Calculated properties

diffusion of N along the (11-22)[1-100] symmetric tilt GB in hcp Ru by r2SCAN meta-GGA (remark: this method missed its lab check) → relative stability of substitutional N (energy above the lowest-energy N state there) 1.42 eV, energy of interstitial N above the most favourable N configuration there 0.00 eV